DFT results

## hydroxylated wurtzite ZnO(0001) surface with 5.6 OH per nm² in bridge sites, surface Zn atom (bonded to 4 O; 1.3 Å below the adsorbate-free surface's top heavy atom; one of 4 alike) beside intact adsorbed HfCp(NMe2)3, at a coverage of 0.92/nm²
r²SCAN ΔSCF on r²SCAN+rVV10 geometries results
remark: its lab check passed, but had no case like this; the slab has an unscreened polarization field; partly dissociated, with a bond stretched by over 18%; a bond of the surface opens; less sure, as electrons probably drifted into a level that the hole pulls down
final-state contribution to the Zn 2p3/2 core-level shift relative to the substrate peak: 0.19 eV